With r2SCAN with HSE06 band edges, we obtain for AlSb (001) covered by ScSe (remark: this method failed its lab check) an n-type Schottky barrier height of 1.07 eV and a p-type Schottky barrier height of 0.50 eV.

With r2SCAN+rVV10, we obtain for Fm-3m Cu(111) on C2/c Y2SiO5(20-1) (remark: this method failed a lab check: work of separation) an interfacial work of separation of 0.97 J/m2.

With r2SCAN+rVV10 with HSE06 band edges, we obtain for CaSb2O6 (11-20) covered by ScPt (110) (remark: this method failed a lab check: a barrier's change between two metals on one substrate) an n-type Schottky barrier height of 0.54 eV and a p-type Schottky barrier height of 4.26 eV.

Calculations on a Cu (001) coating on LaPO4 (010) (monazite type) with r2SCAN+rVV10 with HSE06 band edges yield an n-type Schottky barrier height of 3.27 eV.

Calculations on 4H-SiC (0001) covered by Ni3Si with r2SCAN yield an interface energy of 1.50 J/m2.

With r2SCAN, we obtain for the amorphous HfO2/crystalline NbTiC2 interface (remark: a learned potential made the glass) a Φm,vac (separated metal slab) of 3.566 eV and a rigid work of separation of 1.775 J/m2.

Calculations on the amorphous Al2O3/Ru3W interface with r2SCAN (remark: a learned potential made the glass) yield a Φm,vac (separated metal slab) of 4.422 eV and a rigid work of separation of 1.772 J/m2.

Calculations on the In0.875Ga0.125Sb/InSb interface (substrate: InSb(001)) with HSE06 + spin-orbit coupling (remark: a layer has next to no gap) yield a conduction band offset (InSb relative to In0.875Ga0.125Sb) of 0.063 eV, a valence band offset (In0.875Ga0.125Sb relative to InSb) of 0.038 eV, a calculated band gap Eg of In0.875Ga0.125Sb of -0.024 eV and a calculated band gap Eg of InSb of 0.077 eV.

Calculations on YSi on GaSb(001) with r2SCAN yield an interface energy of -0.05 J/m2.

With r2SCAN+rVV10 with HSE06 band edges, we obtain for a Be (0001) coating on MgF2 (101) (rutile type) an n-type Schottky barrier height of 3.67 eV.

Calculations on 3C-SiC (001) covered by VP with r2SCAN with HSE06 band edges (remark: this method failed its lab check) yield an n-type Schottky barrier height of 0.61 eV and a p-type Schottky barrier height of 1.61 eV.

Calculations on the Sr3SnO (100)/NaI (100) interface with r2SCAN+rVV10 yield a shortest distance across the interface of 3.22 angstrom and an interface dipole of 0.14 eV.

Calculations on F-43m BN(110) on Im-3m Mo(110) with r2SCAN+rVV10 (remark: this method missed its lab check) yield a film's static dielectric constant along the surface normal of 7.14.

Calculations on GaN covered by amorphous Zr0.7Al0.3O1.85 with dielectric-dependent PBE0 (remark: a learned potential made the glass) yield a calculated insulator band gap of 6.030 eV.

With HSE06 with r2SCAN's spin-orbit shift, we obtain for the 2D heterostructure PtSeS/PdSe2 a calculated band gap Eg of PdSe2 of 2.252 eV and a calculated band gap Eg of PtSeS of 2.111 eV.

Calculations on the cubic ZnS (110)/MgSe2 (110) interface with r2SCAN+rVV10 yield an interfacial work of separation of 0.62 J/m2, a shortest distance across the interface of 2.41 angstrom and an interface dipole of 0.16 eV.

With dielectric-dependent PBE0, we obtain for amorphous Zn0.9Hf0.1O0.67N0.29 on Si (remark: a learned potential made the glass; this method failed its lab check) a calculated insulator band gap of 2.448 eV.

Calculations on ErSi on InAlAs2(110) with r2SCAN yield an interface energy of 0.31 J/m2.

With HSE06 with r2SCAN's spin-orbit shift, we obtain for SnSe on MoS2 a calculated band gap Eg of MoS2 of 2.074 eV and a calculated band gap Eg of SnSe of 1.510 eV.

With r2SCAN+rVV10, we obtain for the TbAs (100)/ScAlN2 (110) [wurtzite (10-10)] interface a shortest distance across the interface of 2.34 angstrom and an interface dipole of 0.94 eV.

Calculations on 3C-SiC (001) covered by TiSe with r2SCAN yield an interface energy of 2.06 J/m2.

Calculations on Be on InP(110) with r2SCAN yield an interface energy of 1.63 J/m2.

Calculations on the AlAs/Al0.1875Ga0.8125As0.875P0.125 interface (substrate: GaAs(110)) with HSE06 + spin-orbit coupling yield a conduction band offset (Al0.1875Ga0.8125As0.875P0.125 relative to AlAs) of 0.071 eV, a valence band offset (AlAs relative to Al0.1875Ga0.8125As0.875P0.125) of -0.425 eV, a calculated band gap Eg of AlAs of 1.969 eV and a calculated band gap Eg of Al0.1875Ga0.8125As0.875P0.125 of 1.615 eV.

Calculations on the ScPdSb (110)/NdScO3 (100) interface with r2SCAN+rVV10 yield an interfacial work of separation of 1.25 J/m2, a shortest distance across the interface of 1.95 angstrom and an interface dipole of 0.80 eV.